Computed values

With DFT (PBEsol), we obtain for rhombohedral LiAuH2 [R-3m] (+3% uniaxial strain along [0001], other dimensions held) an energy relative to the unstrained cell of 2.828 meV/atom and a uniaxial stress, positive in tension of 2.954 GPa.
Calculations on tetragonal Zr2Ti2PbAs [I4mm] (on the lattice of Zr2Ti2PbSb) with MACE-MPA-0 (machine-learned potential) yield a lowest optical phonon at the zone centre (negative if imaginary) of 70.46 cm⁻¹.
Calculations on FrLuSe2 [P63/mmc] with r2SCAN+SOC yield a formation energy of -1.91 eV/atom.
Calculations on cubic MgLaCuZn [F-43m] (on the lattice of MgScCuZn) with SCAN yield a density of states within about 0.2 eV of the Fermi level of 0.328 states/eV per atom and a mean Fermi velocity of 5.275 10⁵ m/s.